DFT results

thermal ALD cycle MoOF₄ / purge / N₂H₄ / purge for Mo on Mo(110), doses: 10 Pa for 2 s then 100 Pa for 10 s, with 5 s purges
functional: a mean-field microkinetic model on rev-vdW-DF2 (worse than guessing on published processes)
remark: this model missed its lab check; saturation is unsure, as dense layers rebuild the surface; no growth of Mo, with solid MoN favoured; that may be false, as this functional puts deposition too far uphill
net number of Mo atoms deposited per unit area per cycle at 200 °C: 0.00 atoms/nm²
net number of Mo atoms deposited per unit area per cycle at 300 °C: 0.00 atoms/nm²
net number of Mo atoms deposited per unit area per cycle at 400 °C: 0.00 atoms/nm²